Computed values

Formula & Space group & Case & Functional & Remark & Electron affinity [eV] \\
\hline
SrCaHgP$_2$ & Cmc2$_1$ & (110) facet, 12.3-Å-thick slab & r2SCAN+D4 & - & 2.1 \\
NpSeO5 & - & Sc substituting for Np in a sheet, 1 in 4 & PBEsol & - & 6.7 \\
WMoSSe$_3$ & P2$_1$/m & 2D slab, 2L & TM & - & 3.7 \\
InSbSeTe2 & R-3m & sheet, 2 layers & HSE06+D3 & - & 4.1 \\
Sc$_2$In$_2$GaN$_5$ & Immm & (010) facet, 4.6-Å-thick slab & HSE06 & - & 2.8 \\
Ba$_2$HgSb$_2$ & Cmc2$_1$ & (100) facet, 7.3-Å-thick slab & HSE06 & - & 2.9 \\
AlGeO$_3$ & P-31m & (10-10) facet, 4.2-Å-thick slab & vdW-DF & - & 3.8 \\
Li2PdI6 & P-31m & sheet, 1 layer & rVV10 & - & 5.5 \\
ThCuPO & P4/nmm & (100) surface, 3.9 Å film & r2SCAN & - & 3.8 \\
Hf$_3$Ti$_2$S$_4$Se$_6$ & - & 2D slab & HSE06 & doubtful & 5.1 \\
CsCrTe$_2$ & R-3m & (11-20) facet, 8.3-Å-thick slab & MS0 & - & 3.0 \\
NaAlSi & P4/nmm & (100) surface, 8.2 Å film & r2SCAN+D3(BJ) & - & 3.2 \\
SnGeSi$_4$ & I-4m2 & (100) facet, H-terminated 8.0 Å slab & HSE06 & - & 3.3 \\
ZnHfN$_2$ & R-3m & (11-20) facet, 5.0-Å-thick slab & vdW-DF3-opt1 & - & 3.2 \\
(100)-oriented tetragonal OsK$_2$RbO$_4$ surface & #119 & 6.3 Å thick & HSE06 & - & 2.4 \\
Pb$_5$SSe$_2$Te$_2$ & I4mm & (110) facet, 8.8-Å-thick slab & LDA & - & 4.1 \\